First-principles data

We ran r2SCAN meta-GGA on a Zn atom (bonded to 4 O; 3.75 Å from the defect) at an O vacancy (charge +2; the missing O was bonded to 1 In, 1 Ga and 1 Zn; nearest metals In at 2.4 Å, Zn at 2.5 Å, Ga at 3.0 Å, Ga at 3.4 Å and Zn at 3.8 Å) in low-density a-InGaZnO$_4$ (ρ = 4.75 g/cm³) (remark: not checked against measurements; a learned potential made the glass; includes a lasting rearrangement of the glass; without the cell's charged background, about 0.2 eV higher per unit of positive charge; with the core hole its sign may differ) and found that its initial-state Zn 1s core-level shift (CLS) from the mean Zn binding energy in the defect-free film is -0.28 eV and its Zn 1s BE shift (initial state only, same atom, defective minus pristine) is -0.34 eV.